Simulation summary

La2CoIn [#63] by PBEsol => formation enthalpy -0.3 eV atom⁻¹
MgInSnBi [#99] by PBEsol => V/N 26 Å^3/atom
Nb2RuTe4 [#12], (110) facet, 10.6 Å film by HISS (remark: doubtful) => calculated smallest valence-to-conduction band gap at the same k-point 0.741 eV
MnFeCo3Ni3 [Pmmm], Cr substituting for Mn, 1 in 4 by r2SCAN (remark: doubtful) => electronic density of states near the Fermi level (within about 0.4 eV) 0.726 states/eV per atom, spin polarization near the Fermi level -55.05 %, total spin moment ms of the cell 47.81 Bohr magnetons, highest spin magnetic moment among all atomic sites 3.530 Bohr magnetons